DFT results

When amorphous TeO₂–Li₂O–Nb₂O₅ (80 mol% TeO₂, 10 mol% Li₂O, 10 mol% Nb₂O₅) is calculated with r2SCAN+rVV10 (remark: a learned potential made the glass), the amorphous limit of thermal conductivity (Cahill–Pohl) at 300 K is 0.62 W m-1 K-1, the high-T Cahill-Watson-Pohl minimum thermal conductivity is 0.65 W m-1 K-1, the v_L is 3.34 km s⁻¹ and the v_T is 1.94 km s⁻¹.
When amorphous Y₀.₉Hf₀.₁O₁.₅₅ is calculated with r2SCAN+rVV10 (remark: a learned potential made the glass), the high-frequency dielectric constant ε_∞ is 3.92 and the static relative permittivity is 19.3.
When amorphous Zn₀.₇₄Ge₀.₂₆O₁.₂₆ is calculated with r2SCAN+rVV10 (remark: a learned potential made the glass), the harmonic specific heat at 100 K is 0.237 J/g·K, the harmonic specific heat at 150 K is 0.332 J/g·K, the harmonic specific heat at 200 K is 0.404 J/g·K, the harmonic specific heat at 250 K is 0.458 J/g·K, the harmonic specific heat at 300 K is 0.498 J/g·K and the harmonic specific heat at 400 K is 0.549 J/g·K.
When the point defect Cᵢ in amorphous La–Si–O (18.2 at.% La, 18.2 at.% Si and 63.6 at.% O) (site-to-site average) is calculated with DFT (r2SCAN) (remark: the same calculation in HSE06 failed its lab check; a learned potential made the glass), the (-1/-3) CTL above the VBM is 3.45 eV, the (-2/-4) CTL above the VBM is 3.52 eV, the (+2/-1) CTL above the VBM is 2.72 eV, the (-1/-4) CTL above the VBM is 3.38 eV and the (+2/-2) CTL above the VBM is 2.81 eV.
We ran r2SCAN+rVV10 on amorphous As₀.₄₃Se₀.₅₇ (remark: a learned potential made the glass; this method failed its lab check; its conductivities tend to be low) and found that its Allen-Feldman thermal conductivity at 100 K is 0.137 W m-1 K-1, its Allen-Feldman thermal conductivity at 150 K is 0.147 W m-1 K-1, its Allen-Feldman thermal conductivity at 200 K is 0.151 W m-1 K-1, its Allen-Feldman thermal conductivity at 250 K is 0.153 W m-1 K-1, its Allen-Feldman thermal conductivity at 400 K is 0.156 W m-1 K-1 and its Allen-Feldman thermal conductivity at 500 K is 0.157 W m-1 K-1.
When amorphous Sb11Te50Se39 is calculated with r2SCAN+rVV10 (remark: a learned potential made the glass), the harmonic specific heat at 100 K is 0.188 J/g·K, the harmonic specific heat at 150 K is 0.209 J/g·K, the harmonic specific heat at 200 K is 0.218 J/g·K, the harmonic specific heat at 250 K is 0.222 J/g·K, the harmonic specific heat at 300 K is 0.225 J/g·K and the harmonic specific heat at 400 K is 0.227 J/g·K.
When F on O's site in amorphous LaAlO3 is calculated with hybrid DFT (HSE06) (remark: this method failed its lab check; a learned potential made the glass; the carrier often lies away from the defect), the SD of the (+1/0) level above E_V over sites is 0.12 eV, the SD of the (0/-1) level above E_V over sites is 0.32 eV and the SD of the (+1/-1) level above E_V over sites is 0.19 eV.
When amorphous Ge36P11Se53 is calculated with r2SCAN+rVV10 (remark: a learned potential made the glass), the average Born dynamical charge of germanium is 2.22 e, the average Born dynamical charge of phosphorus is 0.03 e and the average Born dynamical charge of selenium is -1.53 e.
When amorphous silicon oxynitride (N/(N+O) = 0.48) is calculated with r2SCAN+rVV10 (remark: a learned potential made the glass), the harmonic specific heat at 500 K is 0.963 J/g·K and the harmonic specific heat at 600 K is 1.03 J/g·K.
We ran r2SCAN+rVV10 on amorphous Ti48Ta25Nb7Te20 oxide (remark: a learned potential made the glass; this method failed its lab check; its conductivities tend to be low) and found that its Allen-Feldman thermal conductivity at 100 K is 0.371 W m-1 K-1, its Allen-Feldman thermal conductivity at 150 K is 0.522 W m-1 K-1, its Allen-Feldman thermal conductivity at 200 K is 0.634 W m-1 K-1, its Allen-Feldman thermal conductivity at 250 K is 0.716 W m-1 K-1, its Allen-Feldman thermal conductivity at 400 K is 0.854 W m-1 K-1 and its Allen-Feldman thermal conductivity at 500 K is 0.900 W m-1 K-1.
We ran r2SCAN+rVV10 on amorphous C55B40H5 at 2.449 g/cm³ (remark: a learned potential made the glass; this method failed its lab check; its conductivities tend to be low) and found that its Allen-Feldman thermal conductivity at 100 K is 0.445 W m-1 K-1, its Allen-Feldman thermal conductivity at 150 K is 0.820 W m-1 K-1, its Allen-Feldman thermal conductivity at 200 K is 1.18 W m-1 K-1, its Allen-Feldman thermal conductivity at 250 K is 1.49 W m-1 K-1, its Allen-Feldman thermal conductivity at 400 K is 2.12 W m-1 K-1 and its Allen-Feldman thermal conductivity at 500 K is 2.35 W m-1 K-1.
When amorphous B70N30 at 2.633 g/cm³ is calculated with r2SCAN+rVV10 (remark: a learned potential made the glass; this method failed its lab check; its conductivities tend to be low), the Allen-Feldman thermal conductivity at 100 K is 0.452 W m-1 K-1, the Allen-Feldman thermal conductivity at 150 K is 0.837 W m-1 K-1, the Allen-Feldman thermal conductivity at 200 K is 1.21 W m-1 K-1, the Allen-Feldman thermal conductivity at 250 K is 1.52 W m-1 K-1, the Allen-Feldman thermal conductivity at 400 K is 2.13 W m-1 K-1 and the Allen-Feldman thermal conductivity at 500 K is 2.36 W m-1 K-1.
When amorphous Ge₀.₂₆Se₀.₅₇S₀.₁₇ is calculated with r2SCAN+rVV10 (remark: a learned potential made the glass), the harmonic specific heat at 500 K is 0.350 J/g·K and the harmonic specific heat at 600 K is 0.353 J/g·K.
We ran r2SCAN+rVV10 on amorphous Al₀.₄₄Ta₀.₃₉Hf₀.₁₇O₁.₉₇₅ (remark: a learned potential made the glass) and found that its average Born dynamical charge of aluminum is 3.09 e, its average Born dynamical charge of hafnium is 4.85 e, its average Born dynamical charge of oxygen is -2.20 e and its average Born dynamical charge of tantalum is 5.53 e.
We ran a learned potential on amorphous Si51Ta28Sc21 oxide and found that its mass per unit volume is 4.006 g/cm³, its atomic number density is 68.447 atoms/nm³ and its cation coordination number (average) is 4.722.
When amorphous Ge₀.₂₁Sb₀.₁₅S₀.₆₄ is calculated with hybrid DFT (HSE06) (remark: a learned potential made the glass), the calculated bandgap without tail states is 2.947 eV.
We ran r2SCAN+rVV10 on amorphous Zn₀.₄In₀.₃₄Sn₀.₂₆O₁.₄₃ (remark: a learned potential made the glass) and found that its density (d) is 6.441 g/cm³, its E-modulus is 115.253 GPa, its avg. CN of cations is 5.258, its bond length averaged over all bonds is 2.084 Å and its energy of formation from the elements is -1.709 eV atom⁻¹.
When amorphous As₀.₂₂Te₀.₄₉S₀.₂₉ is calculated with r2SCAN+rVV10 (remark: a learned potential made the glass), the average Born dynamical charge of arsenic is 2.30 e, the average Born dynamical charge of sulfur is -1.73 e and the average Born dynamical charge of tellurium is 0.02 e.
When amorphous Al–Hf–O (25 at.% Al, 12.5 at.% Hf and 62.5 at.% O) is calculated with r2SCAN+rVV10 (remark: a learned potential made the glass), the harmonic specific heat at 100 K is 0.149 J/g·K, the harmonic specific heat at 150 K is 0.242 J/g·K, the harmonic specific heat at 200 K is 0.323 J/g·K, the harmonic specific heat at 250 K is 0.388 J/g·K, the harmonic specific heat at 300 K is 0.438 J/g·K and the harmonic specific heat at 400 K is 0.505 J/g·K.
When amorphous Sn₀.₇₁Mg₀.₂₂Ga₀.₀₇O₁.₇₄₅ is calculated with r2SCAN+rVV10 (remark: a learned potential made the glass; this method failed its lab check; its conductivities tend to be low), the Allen-Feldman thermal conductivity at 100 K is 0.438 W m-1 K-1, the Allen-Feldman thermal conductivity at 150 K is 0.600 W m-1 K-1, the Allen-Feldman thermal conductivity at 200 K is 0.716 W m-1 K-1, the Allen-Feldman thermal conductivity at 250 K is 0.797 W m-1 K-1, the Allen-Feldman thermal conductivity at 400 K is 0.925 W m-1 K-1 and the Allen-Feldman thermal conductivity at 500 K is 0.963 W m-1 K-1.
We ran r2SCAN+rVV10 on amorphous Ge₀.₄₂P₀.₀₈Te₀.₁₉Se₀.₃₁ (remark: a learned potential made the glass; its conductivities tend to be high) and found that its amorphous limit of thermal conductivity (Cahill–Pohl) at 300 K is 0.33 W m-1 K-1, its high-T Cahill-Watson-Pohl minimum thermal conductivity is 0.34 W m-1 K-1, its v_L is 2.68 km s⁻¹ and its v_T is 1.47 km s⁻¹.
We ran r2SCAN+rVV10 on amorphous As₀.₀₇Te₀.₂S₀.₇₃ (remark: a learned potential made the glass; its conductivities tend to be high) and found that its amorphous limit of thermal conductivity (Cahill–Pohl) at 300 K is 0.29 W m-1 K-1, its high-T Cahill-Watson-Pohl minimum thermal conductivity is 0.30 W m-1 K-1, its v_L is 2.38 km s⁻¹ and its v_T is 1.27 km s⁻¹.
We ran r2SCAN+rVV10 on amorphous In₀.₁₁Te₀.₈₉ (remark: a learned potential made the glass; this method failed its lab check; its conductivities tend to be low) and found that its k_AF (T = 300 K) is 0.133 W m-1 K-1 and its heat diffusivity at 300 K is 0.120 mm²/s.
When amorphous Fe₀.₆Co₀.₂₄B₀.₁₆ is calculated with DFT (r2SCAN) (remark: a learned potential made the glass; some cells are partly ordered), the harmonic specific heat at 100 K is 0.234 J/g·K, the harmonic specific heat at 150 K is 0.329 J/g·K, the harmonic specific heat at 200 K is 0.384 J/g·K, the harmonic specific heat at 250 K is 0.418 J/g·K, the harmonic specific heat at 300 K is 0.440 J/g·K and the harmonic specific heat at 400 K is 0.466 J/g·K.
When amorphous Sn56Si20Mg19Ga5 oxide is calculated with r2SCAN+rVV10 (remark: a learned potential made the glass), the mass per unit volume is 5.21 g/cm³.
We ran r2SCAN+rVV10 on amorphous P₀.₁Se₀.₇₇S₀.₁₃ (remark: a learned potential made the glass) and found that its harmonic specific heat at 100 K is 0.243 J/g·K, its harmonic specific heat at 150 K is 0.290 J/g·K, its harmonic specific heat at 200 K is 0.316 J/g·K, its harmonic specific heat at 250 K is 0.331 J/g·K, its harmonic specific heat at 300 K is 0.341 J/g·K and its harmonic specific heat at 400 K is 0.351 J/g·K.
When amorphous As₀.₄₅Se₀.₃₅S₀.₂ is calculated with r2SCAN+rVV10 (remark: a learned potential made the glass; this method failed its lab check; its conductivities tend to be low), the Allen-Feldman thermal conductivity at 100 K is 0.136 W m-1 K-1, the Allen-Feldman thermal conductivity at 150 K is 0.145 W m-1 K-1, the Allen-Feldman thermal conductivity at 200 K is 0.149 W m-1 K-1, the Allen-Feldman thermal conductivity at 250 K is 0.151 W m-1 K-1, the Allen-Feldman thermal conductivity at 400 K is 0.153 W m-1 K-1 and the Allen-Feldman thermal conductivity at 500 K is 0.154 W m-1 K-1.
We ran r2SCAN+rVV10 on amorphous Sb9As7Se84 (remark: a learned potential made the glass; this method failed its lab check; its conductivities tend to be low) and found that its k_AF (T = 300 K) is 0.135 W m-1 K-1 and its heat diffusivity at 300 K is 0.105 mm²/s.
We ran r2SCAN+rVV10 on amorphous silicon oxynitride (N/(N+O) = 0.3) (remark: a learned potential made the glass; the cells have voids; this method failed its lab check; its conductivities tend to be low) and found that its Allen-Feldman thermal conductivity at 100 K is 0.427 W m-1 K-1, its Allen-Feldman thermal conductivity at 150 K is 0.634 W m-1 K-1, its Allen-Feldman thermal conductivity at 200 K is 0.784 W m-1 K-1, its Allen-Feldman thermal conductivity at 250 K is 0.896 W m-1 K-1, its Allen-Feldman thermal conductivity at 400 K is 1.10 W m-1 K-1 and its Allen-Feldman thermal conductivity at 500 K is 1.17 W m-1 K-1.
We ran r2SCAN+rVV10 on amorphous Al₀.₇Si₀.₂₂Ti₀.₀₈O₁.₆₅ (remark: a learned potential made the glass) and found that its high-frequency dielectric constant ε_∞ is 2.86 and its static relative permittivity is 8.82.
We ran r2SCAN+rVV10 on amorphous Zn₀.₄₂Ga₀.₃Sn₀.₁₄W₀.₁₄O₁.₅₇ (remark: a learned potential made the glass) and found that its harmonic specific heat at 500 K is 0.493 J/g·K and its harmonic specific heat at 600 K is 0.510 J/g·K.
When amorphous Si74Al17Ti9 oxide is calculated with hybrid DFT (HSE06) (remark: a learned potential made the glass), the calculated bandgap with tail states is 4.848 eV.